Computed values

| compound | symmetry | case | functional | remark | result |
|---|---|---|---|---|---|
| isolated GaN(10-10) slab of 6 cation planes built from the P6_3mc wurtzite phase | - | 2×1 cell, bare | r²SCAN+rVV10 | not checked against measurements; the k-mesh can miss a band edge | electron affinity (from the bulk band edge, mean of both faces) 3.77 eV |
| vitreous As<sub>2</sub>Se<sub>3</sub> | - | one triplet O2 molecule, at one cell's bottleneck, centred 1.79 Å from the nearest atom of the undisturbed glass, closest contact O to Se 2.81 Å | transition-state theory on r²SCAN+rVV10 | not checked against measurements; a learned potential made the glass; the search can miss sites where the gas takes an electron or reacts; a lower path may be missing; the top is approximate, as no saddle converged; uncertain by an order of magnitude or more; a real film may be far more permeable | log10 of the permeability in mol/(m s Pa) (that cell's, dilute gas, 25 °C) -27.4; log10 of the permeability in mol/(m s Pa) (that cell's, dilute gas, 200 °C) -22.8; log10 of the permeability in mol/(m s Pa) (that cell's, dilute gas, 400 °C) -20.4 |
| free-standing (001) slab of polar orthorhombic (Pca21) HfO<sub>2</sub> with 2 cation layers | - | polar axis c, with 2 H2O taken up on each face per 26 Å² cell | r²SCAN+rVV10 | not checked against measurements; it may have no barrier to the lower form; only metastable | change from the bulk in the spacing between cation layers 1 and 2 (counted from the polarization's positive face) 3.1 % |
| inward transport of atomic fluorine at the ScSi (010) facet terminated by scandium | - | axes c < a < b, 1.7 F atoms/nm², from its most stable site up to 2.15 Å deep to that 2.15 to 4.3 Å deep | BEEF-vdW on rescaled rev-vdW-DF2 geometries | not checked against measurements; run without spin, though it may be magnetic; metastable, as a structure with a displaced host atom lies lower; not the effective barrier, as the route passes a lower minimum that would trap the atom | energy of the saddle point relative to the starting site (without zero-point energy) -0.01 eV |
| SiH<sub>3</sub>SiH<sub>2</sub>SiH<sub>2</sub>* on Mo<sub>3</sub>Si(110) (Si-terminated) with 7.4 Br per nm² pre-adsorbed | - | 1.35 nm² cell | optB88-vdW//rev-vdW-DF2 | the same calculation in rev-vdW-DF2 missed its lab check on clean surfaces; an adsorbate has partly split | change in adsorption energy from the clean surface (positive if weaker) 1.86 eV |
| OH-terminated amorphous SiO<sub>2</sub> (4.1 OH nm⁻²) | - | band of the O-H stretch of hydrogen-bonded OH bonded to Si (the 2nd highest in wavenumber of 3 such; one mode per cell) at the reacting site after the step O-H* + SiMe3(NC4H8) → O-SiMe2(NC4H8)* + CH4, 1.5 nm² cell | r²SCAN+rVV10 | such values missed their lab check in r2SCAN+rVV10; one small patch, and a learned potential made the glass; the product may have lower forms; rough for a hydrogen-bonded group | anharmonic wavenumber (Morse estimate) 3086 cm-1 |
| A-lanthanum oxide | - | (Ge<sub>La</sub>–O<sub>i</sub>) defect complex, charge 0, spin 1/2, about C1 symmetry, nucleus: La with 8 O at 2.39 to 2.82 Å, 2.82 Å from the atom with the most spin, mean of 2 alike | r²SCAN on HSE06 geometries | this charge is never the stable one; the isotropic part lacks core polarization | isotropic ¹³⁹La hyperfine coupling a -19.3 MHz; axial ¹³⁹La hyperfine coupling b (A∥ = a + 2b) -1.48 MHz |
| HfO<sub>2</sub>:Al,Gd (P21/c monoclinic), Al on 6.25% and Gd on 6.25% of cation sites, compensating vacancies on 3.12% of O sites | - | stress-free, one quasi-random Hf28Al2Gd2O62 cell | PBEsol | - | mean static permittivity (at fixed strain) 18.4; lowest principal static permittivity (at fixed strain) 16.4; middle principal static permittivity (at fixed strain) 18.6; highest principal static permittivity (at fixed strain) 20.2 |
| formation of Al(CH<sub>3</sub>CH(CH<sub>2</sub>)CH<sub>3</sub>)2* and CH<sub>3</sub>CH(CH<sub>2</sub>)CH<sub>3</sub>* from Al(CH<sub>3</sub>CH(CH<sub>2</sub>)CH<sub>3</sub>)3* on the RuAl(110) slab with both Al and Ru in the terminating layer | - | - | harmonic transition-state theory on r²SCAN+rVV10//rev-vdW-DF2 | the same calculation in rev-vdW-DF2 missed its lab check on barriers; the slab's lower magnetic state isn't used | log10 of the forward rate constant in s⁻¹ (200 °C) 11.7; log10 of the forward rate constant in s⁻¹ (300 °C) 12.1; log10 of the forward rate constant in s⁻¹ (400 °C) 12.3; log10 of the backward rate constant in s⁻¹ (300 °C, per site at unit coverages) 7.5; log10 of the reaction probability per collision from the gas (300 °C) 0.0 |
| gaseous Cu(NEtMe) | - | name: (ethylmethylamido)copper | G0W0@ωB97X-D3(BJ)//ωB97X-D3(BJ) | not checked against measurements | binding energy of occupied level 1 (counted from the highest, with levels of like energy grouped) 7.0 eV; binding energy of occupied level 2 (counted from the highest, with levels of like energy grouped) 8.8 eV; binding energy of occupied level 3 (counted from the highest, with levels of like energy grouped) 10.1 eV; binding energy of occupied level 4 (counted from the highest, with levels of like energy grouped) 10.3 eV; binding energy of occupied level 5 (counted from the highest, with levels of like energy grouped) 11.2 eV; binding energy of occupied level 6 (counted from the highest, with levels of like energy grouped) 11.9 eV |
| a-Al<sub>2</sub>O<sub>3</sub>/β-Ga<sub>2</sub>O<sub>3</sub>(-201) | - | O atom (bonded to 3 Al at 1.76 to 1.84 Å; 2.4 Å from the defect's centre; 1.0 Å into the amorphous Al2O3 from the interface) at an O vacancy (charge 0; 1.9 Å into the amorphous Al2O3 from the interface) in a stack | HSE06 | one small model of the interface; the glass has partly ordered | intrinsic-atomic-orbital (IAO) charge of O (ground state) -0.91 e |
| amorphous indium gallium oxide (In:Ga = 1:2 in atomic ratio) with interstitial oxygen | - | at a site where it rests at charge 0 as a peroxide ion, with O bonded to Ga at 1.95 Å, In at 2.18 Å, and O bonded to In at 2.14 Å, In at 2.15 Å | DD-PBE0 | a learned potential made the glass; not checked against measurements, and a related check on crystals missed; a single hole may be bound too weakly; one site in one model; includes a lasting rearrangement of the glass | effective correlation energy U -1.51 eV |
| Si(NH<sub>2</sub>)<sub>3</sub>-N(SiH<sub>3</sub>)<sub>2</sub> + HCl reaction in water (Si–N bond breaking, silicon nitride cluster model) | - | 3 further explicit waters, etchant at 1 mol/L, its parts already together, direct path with no adduct | ωB97M-V/C-PCM//B3LYP-D4 | this method missed its lab check; the change with temperature is unreliable; another of the molecules may react from a side branch more easily; ωB97M-V's Si-N barriers are far below those from measured etch rates | log10 of the Eyring rate per bond in s⁻¹ (80 °C, 1 mol/L of preassociated etchant) -1.0 |
| aluminum nitride | - | (Zn<sub>Al</sub>–Zr<sub>Al</sub>) defect complex, charge -1, spin 1/2, about Cs symmetry, nucleus: Zr with 5 N at 1.99 to 2.70 Å, part of the defect and with the most spin | PBEsol on HSE06 geometries | not checked against measurements | quadrupole coupling eQVzz/h of ⁹¹Zr -26.7 MHz |
| CuAu-I ordered InGaAs<sub>2</sub> | P-4m2, No. 115 | Ag<sub>Ga</sub>, net spin 0 μB at charge 0 and 1 μB at charge -1 | DD-r²SCAN | the spin is unsure; such values missed their lab check | vertical emission energy if radiative (electron capture at charge 0) 0.43 eV; vertical photoionization energy (electron release from charge -1) 0.52 eV; vertical emission energy if radiative (hole capture at charge -1) 0.13 eV; vertical photoionization energy (hole release from charge 0) 0.22 eV |
| amorphous Al2O3 on amorphous In3GaZn2O8 | - | Al atom (bonded to 4 O at 1.77 to 1.82 Å; 2.1 Å from the defect's centre; 2.8 Å into the amorphous Al2O3 from the interface) at an O vacancy (charge +2; 3.3 Å into the amorphous Al2O3 from the interface) in a stack | PBEsol ΔSCF on HSE06 geometries | atoms' shifts narrowly missed their lab check; one small model of the interface; includes a wider rearrangement of the stack; the frozen core made Al's shifts 12% off in test molecules | core-level Al 2p binding-energy shift (relative to the mean line inside the amorphous Al2O3 without the defect) 0.91 eV; initial-state part of the Al 2p shift (relative to the mean line inside the amorphous Al2O3 without the defect) 0.97 eV; final-state (screening) part of the Al 2p shift (relative to the mean line inside the amorphous Al2O3 without the defect) -0.06 eV |
| the aqueous cleavage of the Si-Si bond of SiH3-SiH3 (a cluster model of silicon) by water | - | 1 further explicit water, in pure water, direct path with no adduct | DLPNO-CCSD(T)/CBS//B3LYP-D4 plus ωB97M-V/SMD solvation | this method missed its lab check | Gibbs energy of the reactant complex relative to the separated reactants (25 °C) 20.8 kJ/mol; Gibbs energy of the transition state relative to the separated reactants (Si-O forms, Si-Si breaks and H transfer, 25 °C) 167.2 kJ/mol; Gibbs energy of the product complex relative to the separated reactants (25 °C) -52.6 kJ/mol |
| Σ5 (210)[001] symmetric tilt grain boundary in L12 Al3Sc | - | pulled along its normal at 0 K with the lateral lattice held, 56-site bicrystal 4.1 Å across at its narrowest with boundaries 13 Å apart, 450 eV cutoff, strain counted from the clean bicrystal's length, tension positive | PBEsol | not fully relaxed | normal stress (at 18.75% strain) 9.0 GPa; normal stress (at 19.5% strain) 6.8 GPa; normal stress (at 21% strain) 8.8 GPa |
| sapphire (alumina) | - | Ag<sub>i</sub>, net spin 1 μB at charge +2 and 0 μB at charge +1 | HSE06 | the same atoms are lower as another defect; such barriers missed their lab check, and real ones can be far lower | Marcus capture barrier (hole capture at charge +1) 0.07 eV |
| amorphous InGaZnO_x (In/Ga/Zn molar ratio 1/4/1) | - | O atom (bonded to 3 Ga; 3.31 Å from the defect) at an O vacancy (charge +2; the missing O was bonded to 2 Ga and 1 Zn; nearest metals Ga at 1.9 Å, Zn at 2.1 Å, Ga at 2.6 Å, Ga at 3.4 Å and Ga at 3.4 Å) | HSE06 on r²SCAN geometries | such values missed their lab check; a learned potential made the glass; includes a lasting rearrangement of the glass | quadrupole coupling C_Q of ¹⁷O 4.72 MHz |
| amorphous GaZnO_x (Ga/Zn = 2/1) | - | Ga atom (bonded to 4 O at 1.82 to 1.86 Å) (the 4th highest in coupling of 4 such), defect-free, quenched sample 8 | r²SCAN with semicore states | such values missed their lab check; a learned potential made the glass | quadrupole coupling C_Q of ⁷¹Ga -15.6 MHz |
| gaseous GaMe2(StBu) | - | name: (tert-butanethiolato)dimethylgallium | G0W0@ωB97X-D3(BJ)//ωB97X-D3(BJ) | not checked against measurements | binding energy of occupied level 8 (counted from the highest, with levels of like energy grouped) 13.8 eV; binding energy of occupied level 9 (counted from the highest, with levels of like energy grouped) 14.1 eV; binding energy of occupied level 10 (counted from the highest, with levels of like energy grouped) 15.4 eV; binding energy of occupied level 11 (counted from the highest, with levels of like energy grouped) 17.8 eV; binding energy of occupied level 12 (counted from the highest, with levels of like energy grouped) 21.5 eV; binding energy of occupied level 13 (counted from the highest, with levels of like energy grouped) 22.2 eV |
| gaseous Ge(dmae)2 | - | name: bis(2-dimethylaminoethoxo)germanium | binary-encounter-Bethe (BEB) theory on G0W0 levels//ωB97X-D3(BJ) | not checked against measurements | total electron-impact ionization cross section at 50 eV 34.6 Å²; total electron-impact ionization cross section at 70 eV 36.6 Å²; total electron-impact ionization cross section at 100 eV 35.6 Å²; total electron-impact ionization cross section at 200 eV 28.3 Å²; total electron-impact ionization cross section at 500 eV 16.6 Å²; total electron-impact ionization cross section at 1000 eV 10.1 Å² |
| vitreous GeSe | - | reaction Ge-Se + H2O → Ge-OH + H-Se of one molecule with one Ge-Se bond, at one 2.37 Å bond picked as typical, with the attacked Ge bonded to 2 Se and 2 Ge, and the leaving Se to 2 Ge at an angle of 107° to the bond, at the transition state | r²SCAN+rVV10 | a learned potential made the glass; the highest of 2 saddles | imaginary wavenumber with the rest of the glass held still 35 cm-1; distance from the attacked Ge to the leaving Se 2.96 Å; distance from the attacked Ge to the molecule's O 2.01 Å; distance from the molecule's O to the transferred H 1.04 Å; distance from the leaving Se to the transferred H 1.97 Å |
| gas-phase ligand substitution of RuCl2(CO)3 with SiH3N(CH3)2, giving Ru(N(CH3)2)Cl(CO)3 and releasing SiH3Cl | - | - | PBE0-D3(BJ)//ωB97X-D3(BJ) | not checked against measurements | reaction enthalpy at 298 K -5.4 kJ/mol |
| amorphous InGaZnO_x (In/Ga/Zn molar ratio 4/1/1) | - | O atom (bonded to 4 In; 3.99 Å from the defect) at interstitial H (charge +1; as a hydroxyl; nearest metals Zn at 2.4 Å, Ga at 2.5 Å, In at 2.6 Å, In at 2.8 Å and In at 2.9 Å) | LAK on r²SCAN geometries | such values missed their lab check; a learned potential made the glass | quadrupole coupling C_Q of ¹⁷O 1.97 MHz |
| interstitial O atom in the vicinity of the a-ZrO<sub>2</sub>/a-Al<sub>2</sub>O<sub>3</sub> interface | - | 2.7 Å into the amorphous Al2O3 from interface 1, bonded to 1 Al + 1 O at charge +2, bonded to 2 Al + 1 Zr at charge -2 | HSE06 | one site in one model | net spin moment (charge state +2) 0.00 μB; length of the O atom's shortest bond, to O (charge state +2) 1.437 Å; intrinsic atomic orbital (IAO) charge of the O atom (charge state +2) -0.44 e |
| amorphous-phase InGaZnO<sub>4</sub> | - | Ga atom (bonded to 5 O; 3.87 Å from the defect) at an O vacancy holding one H (charge -1; as H on metal; the missing O was bonded to 3 In; nearest metals In at 1.7 Å, In at 1.8 Å, In at 2.2 Å, Zn at 3.1 Å and In at 3.2 Å) | HSE06 on r²SCAN geometries | such values missed their lab check; a learned potential made the glass; it may ionize in a larger cell; metals trap two of the electrons, and in HSE06 such forms are almost never as stable as charge +1 | quadrupole coupling C_Q of ⁷¹Ga -28.6 MHz |
| amorphous In-Ga-Zn oxide (In:Ga:Zn = 2:3:1) | - | Ga atom (bonded to 4 O; 3.89 Å from the defect) at an O vacancy with one H 2.6 Å away (charge -1; as H on metal; the missing O was bonded to 3 In; the metals nearest to the vacant site are In at 1.5 Å, In at 2.0 Å, In at 2.3 Å, Ga at 3.1 Å and Zn at 3.2 Å) | r2SCAN | such values missed their lab check; a learned potential made the glass; metals trap two of the electrons, and in HSE06 such forms are almost never as stable as charge +1 | quadrupole coupling C_Q of ⁷¹Ga 7.9 MHz; field-gradient asymmetry η 0.60 |
| SiMe4 adsorbed on fluorinated rutile SnO2(110), with 4.7 terminal F and 4.7 bridging F per nm² | - | coverage 0.78 per nm², intact | r²SCAN+rVV10 | not checked against measurements; the gap nearly closes, so it's sensitive to the cell and method; depends on the slab's thickness; at best metastable, as a reacted form is lower in r2SCAN+rVV10 | adsorption energy (negative if bound) -0.51 eV |
| the reaction SiH3CH3* → CH3* + SiH3* on Si-terminated MnP-type RhSi(011) (axes b < a < c) precovered with 10.1 F per nm² | - | 1.58 nm² cell | harmonic transition-state theory on r²SCAN+rVV10//rev-vdW-DF2 | the same calculation in rev-vdW-DF2 missed its lab check on clean surfaces' barriers; the layer has a lower arrangement that the search missed; the saddle has no imaginary mode on a rigid slab; the surface itself rearranges; counts from the reactant's rearranged layer; the top may be too high, as its layer is in a higher form than the reactant's; may include a further rebuilding of the surface | log10 of the reaction probability per collision from the gas (300 °C, if the layer doesn't block it) -12.7 |
| bare Cu(111) surface | - | Si atom (bonded to 4 O) of intact adsorbed Si(OMe)4, coverage 1.14 per nm² | PBEsol ΔSCF on r²SCAN+rVV10 geometries | its lab check passed, but had no case like this; the hole is probably overscreened in this small cell | core-level Si 2p3/2 binding energy (from the Fermi level, calibrated to one measured line) 102.71 eV |